First-principles data

With SevenNet-0 (machine-learned potential), we obtain for As1 Co4 La2 Sb3 (Amm2, No. 38) an isotropic shear modulus μ (Hill approximation) of 22.26 GPa, a VRH-averaged elastic modulus E of 60.83 GPa, a highest Γ-point phonon frequency of the simulation cell of 272.9 cm^-1, a ΔE_mix vs. I4/mmm LaCo2As2 and I4/mmm LaCo2Sb2 of -17.32 meV/atom, a Voigt-Reuss-Hill Poisson ratio ν_VRH of 0.366 and a longitudinal wave speed cL in a polycrystal of 3.639 km s⁻¹.

With PET-OMAD-S (machine-learned potential), we obtain for Pb1 Sn3 (Pm-3m, No. 221) an isotropic shear modulus μ (Hill approximation) of 5.43 GPa, a VRH-averaged elastic modulus E of 15.72 GPa, a highest Γ-point phonon frequency of the simulation cell of 88.99 cm^-1, a mixing energy relative to Pb and Sn in the Fm-3m structure of 4.834 meV/atom and a Voigt-Reuss-Hill Poisson ratio ν_VRH of 0.448.

With PET-OMat-S (machine-learned potential), we obtain for Au2 Ga1 In1 O4 (Pmma, No. 51) an isotropic shear modulus μ (Hill approximation) of 41.12 GPa, a VRH-averaged elastic modulus E of 111.3 GPa, a Voigt-Reuss-Hill Poisson ratio ν_VRH of 0.354, a longitudinal wave speed cL in a polycrystal of 4.359 km s⁻¹, a speed of sound (shear waves, polycrystal) of 2.073 km s⁻¹ and a Debye temperature from elastic constants of 288.5 K.

Calculations on B2 In2 N1 Sb3 (P3m1, No. 156) with PET-OMAD-S (machine-learned potential) yield an isotropic shear modulus μ (Hill approximation) of 18.14 GPa, a VRH-averaged elastic modulus E of 49.65 GPa, an elastic constant C11 of 135.5 GPa, an elastic constant C12 of 53.34 GPa, an elastic constant C13 of 30.40 GPa and an elastic constant C33 of 88.05 GPa.

Calculations on O4 Pt1 Te1 (I-4, No. 82) with PET-MAD-S 1.6 (machine-learned potential) yield an isotropic shear modulus μ (Hill approximation) of 20.34 GPa, a VRH-averaged elastic modulus E of 50.99 GPa, an elastic constant C11 of 138.1 GPa, an elastic constant C12 of -14.83 GPa, an elastic constant C13 of 31.64 GPa and an elastic constant C33 of 25.92 GPa.

Calculations on K1 Sb3 Zn4 (P4/mmm, No. 123) with MACE-MPA-0 (machine-learned potential) yield an isotropic shear modulus μ (Hill approximation) of 4.59 GPa, a VRH-averaged elastic modulus E of 12.99 GPa, an elastic constant C11 of 41.53 GPa, an elastic constant C12 of 12.34 GPa, an elastic constant C13 of 21.79 GPa and an elastic constant C33 of 34.12 GPa.

With MACE-MPA-0 (machine-learned potential), we obtain for Sr2AlNbO6 (strontium aluminum niobate) (P4/mmm, No. 123) an isotropic shear modulus μ (Hill approximation) of 97.29 GPa, a VRH-averaged elastic modulus E of 242.2 GPa, a Voigt-Reuss-Hill Poisson ratio ν_VRH of 0.245, a longitudinal wave speed cL in a polycrystal of 7.452 km s⁻¹, a speed of sound (shear waves, polycrystal) of 4.332 km s⁻¹ and a Debye temperature from elastic constants of 616.1 K.

With DFT (PBEsol), we obtain for Br1 Cs2 Fr1 I2 (Cm, No. 8) an isotropic shear modulus μ (Hill approximation) of 4.67 GPa, a VRH-averaged elastic modulus E of 12.17 GPa, a Voigt-Reuss-Hill Poisson ratio ν_VRH of 0.303, a longitudinal wave speed cL in a polycrystal of 1.971 km s⁻¹ and a speed of sound (shear waves, polycrystal) of 1.047 km s⁻¹.